Calculated properties

Calculations on an O atom (bonded to 1 In and 3 Zn; to 1 In and 4 Zn without the defect; 3.25 Å from the defect) at an O vacancy holding one H (charge -1; as H on metal; the missing O was bonded to 1 In and 3 Zn; nearest metals Zn at 1.9 Å, Zn at 2.0 Å, Zn at 2.1 Å, In at 2.6 Å and Zn at 3.1 Å) in amorphous ternary oxide containing indium and zinc in a mole ratio of 1 to 5 with HSE06 on r2SCAN geometries (remark: such values missed their lab check; a learned potential made the glass; metals trap two of the electrons, and in HSE06 such forms are almost never as stable as charge +1) yield a ¹⁷O quadrupole coupling C_Q (eQV_zz/h) of -2.25 MHz. With LAK on r2SCAN geometries, we obtain for an O atom (bonded to 2 In and 1 Ga; 3.18 Å from the defect) at an O vacancy (charge 0; the missing O was bonded to 4 In; nearest metals In at 1.7 Å, In at 2.3 Å, In at 2.6 Å, In at 2.7 Å and Ga at 2.9 Å) in amorphous ternary oxide containing indium and gallium in a mole ratio of 3 to 1 (remark: such values missed their lab check; a learned potential made the glass; it may ionize in a larger cell) a ¹⁷O quadrupole coupling C_Q (eQV_zz/h) of 3.51 MHz. Calculations on an O atom (bonded to 3 In and 1 Ga; to 2 In and 1 Ga without the defect; 2.74 Å from the defect) at an O vacancy with one H 2.6 Å away (charge -1; as H on metal; the missing O was bonded to 2 In and 1 Ga; the metals nearest to the vacant site are In at 1.4 Å, In at 1.9 Å, Ga at 2.2 Å, In at 3.4 Å and In at 3.4 Å) in amorphous ternary oxide containing indium and gallium in a mole ratio of 2 to 1 with r²SCAN (remark: such values missed their lab check; a learned potential made the glass; metals trap two of the electrons, and in HSE06 such forms are almost never as stable as charge +1; the sign means little, as η is near 1) yield a ¹⁷O quadrupole coupling C_Q (eQV_zz/h) of 2.67 MHz and a η (EFG) of 0.95. With HSE06 on r2SCAN geometries, we obtain for an O atom (bonded to 3 Ga and 1 Zn; 3.67 Å from the defect) at interstitial H (charge +1; as a hydroxyl; nearest metals Ga at 2.5 Å, Ga at 2.5 Å, Ga at 3.3 Å, Zn at 3.4 Å and Ga at 3.5 Å) in amorphous mixed oxide of indium, gallium and zinc in the atomic proportions 1:3:2 (remark: such values missed their lab check; a learned potential made the glass) a ¹⁷O quadrupole coupling C_Q (eQV_zz/h) of 3.88 MHz. With r2SCAN with semicore states, we obtain for an O atom (bonded to 4 Zn at 1.94 to 2.09 Å) in amorphous ternary oxide containing gallium and zinc in a mole ratio of 1 to 5 (defect-free quenched configuration #6) (remark: such values missed their lab check; a learned potential made the glass) a ¹⁷O quadrupole coupling C_Q (eQV_zz/h) of 1.81 MHz. Calculations on an O atom (bonded to 3 In; 3.07 Å from the defect) at an O vacancy (charge +2; the missing O was bonded to 3 In and 1 Zn; nearest metals Zn at 2.1 Å, In at 2.4 Å, In at 2.5 Å, In at 3.0 Å and Zn at 3.7 Å) in amorphous ternary oxide containing indium and zinc in a mole ratio of 2 to 1 with r²SCAN (remark: such values missed their lab check; a learned potential made the glass; includes a lasting rearrangement of the glass) yield a ¹⁷O quadrupole coupling C_Q (eQV_zz/h) of 3.81 MHz and a η (EFG) of 0.38. Calculations on an O atom (bonded to 2 Ga and 1 Zn; 3.03 Å from the defect) at interstitial H (charge -1; as H on metal; nearest metals Ga at 1.6 Å, Zn at 1.8 Å, Zn at 3.0 Å, Ga at 3.4 Å and Ga at 3.4 Å) in amorphous ternary oxide containing gallium and zinc in a mole ratio of 2 to 1 with HSE06 on r2SCAN geometries (remark: such values missed their lab check; a learned potential made the glass; usually not the lowest form at this charge) yield a ¹⁷O quadrupole coupling C_Q (eQV_zz/h) of 3.49 MHz. With HSE06 on r2SCAN geometries, we obtain for an O atom (bonded to 3 In and 1 Zn; 3.81 Å from the defect) at an O vacancy holding one H (charge +1; as H on metal; the missing O was bonded to 3 In and 1 Ga; nearest metals In at 2.3 Å, In at 2.4 Å, Ga at 2.4 Å, In at 2.5 Å and Ga at 2.8 Å) in amorphous mixed oxide of indium, gallium and zinc in the atomic proportions 2:3:1 (remark: such values missed their lab check; a learned potential made the glass) a ¹⁷O quadrupole coupling C_Q (eQV_zz/h) of 2.69 MHz. Calculations on an O atom (bonded to 1 In and 2 Zn; 2.77 Å from the defect) at interstitial H (charge -1; as a hydroxyl; nearest metals In at 2.4 Å, In at 2.5 Å, Zn at 2.6 Å, Zn at 2.8 Å and In at 3.0 Å) in amorphous ternary oxide containing indium and zinc in a mole ratio of 1 to 3 with HSE06 on r2SCAN geometries (remark: such values missed their lab check; a learned potential made the glass; it may ionize in a larger cell; metals trap two of the electrons, and in HSE06 such forms are almost never as stable as charge +1) yield a ¹⁷O quadrupole coupling C_Q (eQV_zz/h) of -2.76 MHz. Calculations on an O atom (bonded to 1 In and 3 Ga at 1.86 to 2.27 Å) in amorphous ternary oxide containing indium and gallium in a mole ratio of 1 to 2 (defect-free quenched configuration #4) with r2SCAN with semicore states (remark: such values missed their lab check; a learned potential made the glass) yield a ¹⁷O quadrupole coupling C_Q (eQV_zz/h) of 3.14 MHz. With HSE06 on r2SCAN geometries, we obtain for an O atom (bonded to 2 Ga; to 3 Ga without the defect; 3.70 Å from the defect) at interstitial H (charge -1; as a hydroxyl; nearest metals Ga at 2.4 Å, Ga at 2.5 Å, Ga at 2.5 Å, Ga at 2.6 Å and Zn at 2.6 Å) in amorphous ternary oxide containing gallium and zinc in a mole ratio of 5 to 1 (remark: such values missed their lab check; a learned potential made the glass; metals trap two of the electrons; includes a lasting rearrangement of the glass) a ¹⁷O quadrupole coupling C_Q (eQV_zz/h) of -6.70 MHz. Calculations on an O atom (bonded to 1 In and 3 Zn; 3.11 Å from the defect) at an O vacancy (charge 0; the missing O was bonded to 2 In and 1 Zn; nearest metals In at 1.2 Å, In at 2.1 Å, Zn at 2.2 Å, Zn at 3.1 Å and In at 3.4 Å) in amorphous ternary oxide containing indium and zinc in a mole ratio of 5 to 1 with HSE06 on r2SCAN geometries (remark: such values missed their lab check; a learned potential made the glass) yield a ¹⁷O quadrupole coupling C_Q (eQV_zz/h) of -3.66 MHz. With LAK on r2SCAN geometries, we obtain for an O atom (bonded to 3 In and 1 Ga; 3.87 Å from the defect) at interstitial H (charge -1; as a hydroxyl; nearest metals In at 2.6 Å, Ga at 2.7 Å, In at 2.8 Å, Ga at 2.8 Å and In at 2.8 Å) in amorphous In-Ga-Zn oxide (In:Ga:Zn = 2:2:1) (remark: such values missed their lab check; a learned potential made the glass; metals trap two of the electrons, and in HSE06 such forms are almost never as stable as charge +1; includes a lasting rearrangement of the glass) a ¹⁷O quadrupole coupling C_Q (eQV_zz/h) of 2.74 MHz. Calculations on an O atom (bonded to 2 In, 1 Ga and 1 Zn; 3.73 Å from the defect) at an O vacancy (charge 0; the missing O was bonded to 3 In and 1 Ga; nearest metals In at 1.9 Å, In at 2.1 Å, In at 2.3 Å, Ga at 2.9 Å and Zn at 3.3 Å) in amorphous mixed oxide of indium, gallium and zinc in the atomic proportions 3:1:2 with LAK on r2SCAN geometries (remark: such values missed their lab check; a learned potential made the glass; the sign means little, as η is near 1) yield a ¹⁷O quadrupole coupling C_Q (eQV_zz/h) of -0.94 MHz. Calculations on an O atom (bonded to 2 In and 1 Ga; to 3 In and 1 Ga without the defect; 3.26 Å from the defect) at an O vacancy holding one H (charge -1; as H on metal; the missing O was bonded to 1 In, 2 Ga and 1 Zn; nearest metals Ga at 1.6 Å, Ga at 1.6 Å, Zn at 2.1 Å, In at 2.1 Å and In at 3.7 Å) in amorphous mixed oxide of indium, gallium and zinc in the atomic proportions 2:1:1 with HSE06 on r2SCAN geometries (remark: such values missed their lab check; a learned potential made the glass; it may ionize in a larger cell; metals trap two of the electrons, and in HSE06 such forms are almost never as stable as charge +1) yield a ¹⁷O quadrupole coupling C_Q (eQV_zz/h) of 3.92 MHz. Calculations on an O atom (bonded to 3 Ga; 2.58 Å from the defect) at interstitial H (charge -1; as H on metal; nearest metals Ga at 1.5 Å, Ga at 2.2 Å, Ga at 2.6 Å, Ga at 3.2 Å and Ga at 3.3 Å) in amorphous ternary oxide containing indium and gallium in a mole ratio of 1 to 5 with r²SCAN (remark: such values missed their lab check; a learned potential made the glass; usually not the lowest form at this charge) yield a ¹⁷O quadrupole coupling C_Q (eQV_zz/h) of -4.48 MHz and a η (EFG) of 0.69.